Simulation summary

[r2SCAN with HSE06 band edges] monoclinic Ag2GeHgS4 [Pc], La incorporated on the Hg sublattice, at the chemical potential limit most favorable to the defect: defect formation enthalpy with the Fermi energy at midgap = 0.92 eV
[r2SCAN+rVV10 with HSE06 band edges] orthorhombic AsS3Sc [Pnma], vacant As site, at the chemical potential limit most favorable to the defect: defect formation enthalpy with the Fermi energy at midgap = 1.18 eV
[r2SCAN with HSE06 band edges] β-N4Si3, H in an interstitial position, at the chemical potential limit most favorable to the defect: defect formation enthalpy with the Fermi energy at midgap = 2.21 eV
[r2SCAN+rVV10 with HSE06 band edges] orthorhombic InGaS3 (indium gallium sulfide) [Cmc21], N incorporated on the S sublattice, Wyckoff site 4a, (x, y, z) = (0, 0.28, 0.24), atomic chemical potentials minimizing the defect formation energy: defect formation enthalpy with the Fermi energy at midgap = 2.06 eV
[r2SCAN with HSE06 band edges] tetragonal Al7FO16Sr6 [I-42d], N incorporated on the O sublattice, Wyckoff site 16e at 0.04, 0.2, 0.73, growth conditions giving the lowest defect formation energy: defect formation enthalpy with the Fermi energy at midgap = 2.21 eV
[r2SCAN with HSE06 band edges] tetragonal OsGa3 intermetallic [P42/mnm], H in an interstitial position, at the chemical potential limit most favorable to the defect: defect formation enthalpy with the Fermi energy at midgap = 1.06 eV
[r2SCAN with HSE06 band edges] cubic ordered Ga0.25Al0.75As [P-43m], Fe incorporated on the Ga sublattice, at the chemical potential limit most favorable to the defect: defect formation enthalpy with the Fermi energy at midgap = 1.03 eV
[r2SCAN+rVV10 with HSE06 band edges] orthorhombic CsTmZnSe3 (cesium thulium zinc selenide) [Cmcm], vacant Se site, 8f site at (0, 0.38, 0.56), most favorable growth conditions for the defect (remark: further charges may be stable): defect formation enthalpy with the Fermi energy at midgap = 1.63 eV
[r2SCAN with HSE06 band edges] Mg3WN4 [Pmn21], W on Mg's site, site 4b at 0.25 0.33 0.5, in the growth that favours it most: defect formation enthalpy with the Fermi energy at midgap = 4.08 eV
[r2SCAN with HSE06 band edges] wolframite-type MgWO4 [P2/c], interstitial Mg, in the growth that favours it most (remark: further charges may be stable): defect formation enthalpy with the Fermi energy at midgap = -0.60 eV
[r2SCAN+rVV10 with HSE06 band edges] orthorhombic GeO [Pca21], Er incorporated on the Ge sublattice, at the chemical potential limit most favorable to the defect: defect formation enthalpy with the Fermi energy at midgap = 3.00 eV
[r2SCAN with HSE06 band edges] NaErS2 [R-3m], Fe on Er's site, in the growth that favours it most: defect formation enthalpy with the Fermi energy at midgap = 0.90 eV